First-principles data

Formula	Symmetry	System	Theory	Remark	Result
Mo5VTi2N4	#25	neutral N interstitial (N_i), 24-atom supercell, referenced to the pure elements	LDA	doubtful: it includes the strain energy of another functional's geometry	formation energy E_f -4.17 eV
TiGe(001) surface	#63	film thickness 9.2 Å	GAM	-	workfunction 3.74 eV
SnSrF6	#148	neutral vacancy on the F sublattice (V_F), 32-atom supercell	r²SCAN	-	largest atomic shift in the host crystal 0.335 Å
Sn2Ti2ZrS10	#156	neutral vacancy on the S sublattice (V_S) (site 7 of 10), 45-atom supercell	HSE06+D3(BJ)	-	theoretical max. energy gap near EF 0.880 eV; theoretical occupied-unoccupied gap 0.880 eV
Ta3Mo2	I4/mmm	(110) surface, 4.5 Å film	N12	doubtful: it includes the strain energy of another functional's geometry	E_surf 2.93 J/m2
ZrSeTe	P63mc	sheet, 2 layers	rVV10	-	workfunction 5.02 eV
PbSn4Se5	C2/m	(100) surface, 12.2 Å film	LDA	doubtful: the cells may differ in a second way, such as a distortion that only some of them made, so their differences needn't come from the stated change	CBM depth below vacuum 4.47 eV
Ta2SrK2O7	#139	F dopant on an O site (F_O) (site 1 of 3), 1/14 substitution	HSE	doubtful	total magnetic moment per cell 0.000 Bohr magnetons; largest on-site spin moment 0.000 Bohr magnetons
MgIn2	C2/c	(001) surface, 6.9 Å film	vdW-DF3-opt2	doubtful	electronic density of states near the Fermi level (within about 0.2 eV) 0.614 states/eV per atom
PdYBC(100) surface	#129	film thickness 5.6 Å	r2SCAN+D3(BJ)	-	workfunction 3.81 eV
La6RuIr2Rh	R3	Hf substituting for La (site 2 of 2), 1 in 18	HSE	-	energy of substitution 0.50 eV
RuY2Ca(110) surface	#123	film thickness 12.0 Å	HISS	doubtful: it includes the strain energy of another functional's geometry	E_surf 1.07 J/m2